An O atom (bonded to 3 Ga; 3.46 Å from the defect) at an O vacancy holding two H (charge 0; as two H on metals; the missing O was bonded to 1 In, 1 Ga and 1 Zn; nearest metals Ga at 1.7 Å, Zn at 1.8 Å, In at 2.7 Å, Zn at 2.8 Å and In at 3.5 Å) in low-density a-InGaZnO4 (ρ = 5.24 g/cm³) was studied in LAK on r²SCAN geometries (remark: such values missed their lab check; a learned potential made the glass), where its C_Q (e²qQ/h) of ¹⁷O equals 4.67 MHz.